Q: What does PW6B95-D3(BJ)//ωB97X-D3(BJ) give for the product complex of the gas-phase ligand exchange Rh(cod)Cp + AlH3 → RhH(cod) + AlH2Cp (singlet; cod: 1,5-cyclooctadiene) (remark: not checked against measurements)?
A: The ΔH(298 K) relative to separated reactants is -93.6 kJ mol⁻¹.

Q: What does LAK give for N-for-O substitution in the Mo(110)/a-SiO2/Mo(110) stack (excess O: 1.8 nm⁻²) (in amorphous SiO2, 8.9 Å from the outermost electrode layer at interface 1, site with 2 Si nearest neighbours, areal density 8.9×10¹³ cm⁻²) (remark: one site in one model; includes a wider rearrangement of the stack; a lone defect's would differ; not checked against measurements)?
A: The defect formation energy for electrons exchanged with the electrode Fermi level, with respect to N2 and O2 molecules is 4.38 eV.

Task: estimate the ωB97M-V/SMD//B3LYP-D4 result for the SiGe cluster model Si(GeH3)(OH)2-GeH3 at the first transition state of its HF-facilitated Si–Ge hydrolysis in water (3 further explicit waters, etchant at 1 mol/L, direct path with no adduct; at this point: Si-O forms, Si-Ge breaks and H transfer).
Answer: WBI of the Si–Ge bond to the leaving group 0.35, charge of the central Si in Knizia's intrinsic atomic orbital scheme 1.43 e, IAO partial charge of the leaving germanium atom -0.28 e and Wiberg bond index (WBI) for the incipient Si–O bond 0.60

Task: estimate the r2SCAN + spin-orbit coupling result for Rh3Pb2Se2 (R-3m) (r2SCAN structure).
Answer: Sharvin conductance per unit area through the (0001) plane 0.254 ×10¹⁵ S/m², Sharvin conductance per unit area through the (10-10) plane 0.305 ×10¹⁵ S/m², Sharvin conductance per unit area through the (11-20) plane 0.305 ×10¹⁵ S/m² and Sharvin conductance per unit area through the (10-11) plane 0.306 ×10¹⁵ S/m²

Task: estimate the ωB97X-D3(BJ) result for gaseous SnF4(CO)⁻ (doublet, in loosely held pieces, anion of: carbonyltetrafluorotin).
Answer: shortest Sn–F distance 1.951 Å and distance between the tin and carbon atoms 3.909 Å

Task: estimate the r2SCAN result for an In atom (bonded to 6 O; 2.64 Å from the defect) at interstitial H (charge -1; as a hydroxyl; nearest metals Zn at 2.3 Å, Zn at 2.5 Å, In at 2.6 Å, In at 2.6 Å and In at 2.9 Å) in amorphous In-Ga-Zn-O (In:Ga:Zn = 3:1:2) (remark: not checked against measurements; a learned potential made the glass; it may ionize in a larger cell; metals trap two of the electrons, and in HSE06 such forms are almost never as stable as charge +1; without the cell's charged background, about 0.2 eV higher per unit of positive charge; with the core hole its sign may differ).
Answer: In 1s XPS binding energy shift (initial-state approximation) referenced to the mean of all In sites in the defect-free film 0.20 eV and initial-state ΔBE(In 1s) vs. the same atom without the defect 0.18 eV

Task: estimate the r2SCAN result for an O atom (bonded to 1 In and 2 Ga; to 2 Ga and 1 Zn without the defect; 3.45 Å from the defect) at interstitial H (charge -1; as a hydroxyl; nearest metals Ga at 2.2 Å, Zn at 2.4 Å, In at 2.7 Å, Ga at 2.8 Å and Zn at 2.9 Å) in underdense amorphous InGaZnO4 of density 5.53 g/cm³ (remark: not checked against measurements; a learned potential made the glass; metals trap two of the electrons, and in HSE06 such forms are almost never as stable as charge +1; includes a lasting rearrangement of the glass; without the cell's charged background, about 0.2 eV higher per unit of positive charge; with the core hole its sign may differ).
Answer: O 1s XPS binding energy shift (initial-state approximation) referenced to the mean of all O sites in the defect-free film -0.03 eV and initial-state ΔBE(O 1s) vs. the same atom without the defect -0.27 eV

Task: estimate the r2SCAN on r2SCAN+rVV10 geometries result for a freestanding HfO2 membrane with (001) faces and 4 cation layers, derived from the polar oIII polymorph (Pca2_1) (c as the polar axis, 1 O²⁻ taken from the negative surface and placed on the positive one per 1×2 cell of area 52 Å², polarity that of the as-cut slab) (remark: not checked against measurements).
Answer: parent-crystal ΔE vs. bulk monoclinic (P21/c) 61.7 meV per cation

Task: estimate the HSE06 result for substitutional chlorine on the carbon site paired with a hydrogen interstitial defect (Cl_C–H_i) in 4H-silicon carbide (4H polytype, charge +1, spin 1/2, on the quasi-cubic site of C, about C1 symmetry, nucleus: C with 4 Si at 1.83 to 1.90 Å, 1.83 Å from the atom with the most spin).
Answer: isotropic ¹³C hyperfine coupling constant 32.2 MHz, dipolar ¹³C hyperfine coupling constant T (A∥ = a_iso + 2T) 1.81 MHz, Voronoi atomic spin population ρ 0.031 electrons, s-orbital spin population in the atom's PAW sphere 0.004 electrons and Np↑ − Np↓ in the atom's PAW sphere 0.003 electrons

Task: estimate the RPBE//rev-vdW-DF2 result for Cu15Si4 (I-43d, cubic) (remark: not checked against measurements).
Answer: temperature-dependent free energy of formation evaluated at 200 °C in the harmonic approximation -0.082 eV per atom, temperature-dependent free energy of formation evaluated at 300 °C in the harmonic approximation -0.086 eV per atom and temperature-dependent free energy of formation evaluated at 400 °C in the harmonic approximation -0.089 eV per atom

Q: What does r2SCAN+rVV10 give for a surface Si atom (bonded to 3 Co and 2 Si, and to F of the adsorbate; 0.1 Å above the adsorbate-free surface's top heavy atom; one of 2 alike) beside reacted SF6 (split into F3S (on Co) and 3 × F (on Si)) on clean CoSi2(111) with the surface stacking sequence Si/Co/Si (coverage = 0.91/nm2) (remark: other products may be lower)?
A: The d_min(Si–Co) is 2.24 Å, the maximum Si–Co bond length is 2.37 Å, the shortest Si–Si bond is 2.51 Å, the maximum bond distance r_max(Si–Si) is 2.55 Å and the d(Si–F_ads) is 1.62 Å.

Q: What does PBE0-D3(BJ)/SMD//B3LYP-D4 give for the rupture of the Si–N linkage of Si(NH2)2F–NHSiH3 (a molecular model of silicon nitride) by H3PO4 and H3O⁺ acting together in water (associative mechanism, 3 additional explicit waters, preformed etchant complex at 1 mol/L) (remark: this method missed its lab check)?
A: The free energy of the H-transfer transition state TS4 relative to the isolated reactants at 25 °C is -85.9 kJ mol⁻¹, the ΔG(separated reactants → adduct Int4) at 25 °C is -117.4 kJ mol⁻¹, the free energy of intermediate 5 (adduct) at 25 °C with respect to the separated reactants is -132.1 kJ mol⁻¹, the G(TS6, Si-N breaking) − G(separated reactants) at 25 °C is -86.7 kJ mol⁻¹ and the product-complex free energy at 25 °C, referenced to the free reactants is -131.3 kJ mol⁻¹.